{"formula": "Mo3Nb2Se10", "sg": "Cm", "case": "freestanding sheet, 2-layer-thick film", "xc": "rev-vdW-DF2", "electronic DOS in a window of about ±0.2 eV centered on the Fermi energy [states/eV per atom]": 0.266}